Calculated properties

Task: estimate the r²SCAN on an unrelaxed geometry taken from a crystal result for gaseous Co(C12H15Si)(cod) (C12H15Si has SMILES C[Si](C)(C)[c-]1ccc2ccccc21) (from the crystal with space group Pbca, 8 formula units per primitive cell).
Answer: energy of the S = 1 state relative to the S = 0 state 124 kJ/mol and energy of the S = 2 state relative to the S = 0 state 355 kJ/mol